Task: estimate the DFT-r2SCAN result for a near-interfacial H_i defect in the SiO2-on-4H-SiC(1-100) structure (2.3 Å into the amorphous SiO2 from interface 1, bonded to 1 O at charge +1, bonded to 1 O at charge -1, Fermi level at the VBM of 4H-SiC, against H2 molecules) (remark: one site in one model; its depth differs with its charge; not checked against measurements).
Answer: formation energy (charge +1) -0.51 eV

Q: What does DD-PBE0 give for a-InGaZnO4:O_i (at a site where it rests at charge 0 as a peroxide ion, with O bonded to Zn at 1.95 Å, Zn at 2.06 Å, and O bonded to Ga at 1.90 Å, In at 2.32 Å, Fermi level at the conduction band minimum, against ½O2) (remark: a learned potential made the glass; not checked against measurements, and a related check on crystals missed; a single hole may be bound too weakly; one site in one model)?
A: The formation energy (charge -1) is 0.37 eV.

Q: What does optB88-vdW//rev-vdW-DF2 give for CH2NCH2 on the N/Ti-terminated (100) surface of TiN (remark: the same calculation in rev-vdW-DF2 missed its lab check)?
A: The formation energy (against CH4(g), NH3(g) and H2(g)) is 2.47 eV.

Q: What does RPBE//rev-vdW-DF2 give for CCCCC on the (110) surface of molybdenum (remark: the same calculation in rev-vdW-DF2 missed its lab check)?
A: The formation energy (against CH4(g) and H2(g)) is 7.25 eV.

Q: What does r2SCAN+rVV10//rev-vdW-DF2 give for SiH3 adsorbed on Ru(0001) precovered with 1.9 acac per nm² (1.59 nm² cell, acac: acetylacetonate) (remark: the same calculation in rev-vdW-DF2 missed its lab check on clean surfaces; a bond is so stretched that an adsorbate may be little more than its pieces)?
A: The formation energy (against SiH4(g) and H2(g)) is -2.74 eV.

Q: What does HISS give for F interstitial in amorphous In-Ga-Zn-O (In:Ga:Zn = 2:1:3) (site of a threefold-coordinated fluoride anion at charge -1, F–In distances of 2.15, 2.17 and 2.62 Å, Fermi energy at the conduction band edge, with respect to ½F2) (remark: a learned potential made the glass; not checked against measurements; one site in one model)?
A: The formation energy (charge -1) is -4.08 eV.

Q: What does rev-vdW-DF2 give for SiFI adsorbed on Ru/Si-terminated CsCl-type RuSi(110) (remark: this method missed its lab check)?
A: The formation energy (against HF(g), SiH4(g), HI(g) and H2(g)) is -3.06 eV.

Q: What does DFT-r2SCAN give for N_O in amorphous In-Ga-Zn-O (In:Ga:Zn = 5:1:3) (oxygen position formerly bound to gallium (1.88 Å) and indium (2.16, 2.18, 2.23 Å), electron chemical potential at the CBM, atomic references ½N2 and ½O2) (remark: a learned potential made the glass; not checked against measurements, and a related check on crystals missed; a single hole may be bound too weakly; one site in one model)?
A: The formation energy (charge 0) is 5.03 eV.